First-principles data

Compound, Symmetry, Functional, Result
F₃KPd, Pm3̄m, r2SCAN meta-GGA, volume 15.5 Å³/atom
AlCr₃Mg₂S₈, R3̄m, r2SCAN meta-GGA, vibrational free energy (50 K) 48 meV/atom; vibrational free energy (100 K) 47 meV/atom; vibrational free energy (200 K) 37 meV/atom; vibrational free energy (298 K) 17 meV/atom; vibrational free energy (600 K) -82 meV/atom; vibrational free energy (1000 K) -272 meV/atom